Within HSE06, C on B's site next to O on N's site in BN (F-43m) (charge -1, spin 1/2, about Cs symmetry, nucleus: B with 1 O at 1.52 Å, 2 N at 1.57 Å and 1 C at 1.58 Å, 1.58 Å from the atom with the most spin) is found to have a ¹¹B quadrupolar coupling constant C<sub>Q</sub> of -1.66 MHz, an electric field gradient asymmetry parameter of 0.63, a net spin within the atom's Voronoi cell of -0.005 electrons, a s contribution to the site's PAW-sphere spin magnetisation of -0.003 electrons and a local p-channel spin population (PAW-sphere projection) of -0.013 electrons.